Simulation summary

SevenNet-0 (machine-learned potential) run on CaCdNH (P6₃mc, hexagonal) finished: c44 = 12.65 GPa, VRH Poisson's ratio = 0.309, polycrystalline P-wave velocity = 4.323 km/s, speed of sound (shear waves, polycrystal) = 2.274 km/s, Debye temperature ΘD from the average sound velocity = 302.9 K
QSGW run on NbPtIn intermetallic (F-43m, cubic) finished: calculated Eg = 0.9 eV
rev-vdW-DF2 run on Sc₂AgGa intermetallic (P4/mmm, tetragonal) finished: formation energy per atom = -0.5 eV/atom
PBEsol+DMFT run on TiAgCuSn intermetallic (F-43m, cubic), in the TiRhCuSn lattice finished: long-time d-shell moment in the paramagnet (maximum over sites) = 0.457 μ_B, largest instantaneous d-shell moment m_inst = 1.742 μ_B, quasiparticle mass enhancement factor m*/mb = 1.369
DFT (LDA) run on ScAgSe2 (P2/m) (remark: doubtful: it includes the strain energy of another functional's geometry) finished: formation energy per atom = -1.0 eV/atom
DFT-PBEsol run on YPt₂Pd intermetallic (P4/mmm, tetragonal) finished: incompressibility = 179 GPa
DFT-PBEsol run on MgBe₂ZnSeS₃ (Cm, monoclinic) finished: mean electronic dielectric constant ε∞ = 5.490, direction-averaged n(0) = 2.343
r2SCAN+D3(BJ) run on ordered HgS₀.₂₅Se₀.₇₅ (P3m1, trigonal) finished: atomic volume = 28 A^3/atom
DFT-HSE06 run on CsYSTe (R3m, rhombohedral) finished: calculated min. direct gap = 2.664 eV
DFT-r2SCAN run on potassium rubidium scandium sulfide (K₂RbSc₃S₆) (Cm, monoclinic) finished: wavenumber of the lowest-lying optical phonon at the Brillouin zone centre (negative if imaginary) = 88.93 cm^-1, mean electronic dielectric constant ε∞ = 5.072, direction-averaged n(0) = 2.252
DFT-PBEsol run on Ti₂ZnSn intermetallic (I-4m2, tetragonal) finished: c13 = 57.01 GPa, c33 = 209.9 GPa, c44 = 50.25 GPa, ħω_p (directional average) = 2.172 eV, intraband plasma frequency ωp (E ∥ ab) = 2.075 eV, Drude plasma energy ħω_p along the c axis = 2.354 eV
DFT-r2SCAN run on tungsten trioxide (P-42₁m, tetragonal), (100) in-plane biaxial strain of -1.5% finished: mean in-plane stress σ∥ (positive = tensile) = -0.678 GPa